Formula, Symmetry, Method, Result
Ba2AgAuO4, C2/m, DFT-HSE06, shortest bond length from Ba to its first coordination sphere 2.707 Å; distance from Ba to its farthest first-shell neighbor 2.754 Å
ScRhNiGa, F-43m, mBEEF, ΔE_f -0.79 eV/atom
IrAlO4, I41md, DFT-HSE06, mean atomic volume 9.6 Å³ per atom
Lu2BiSbO8, C2, r2SCAN+D3(BJ)-ATM, ΔE_f -2.40 eV/atom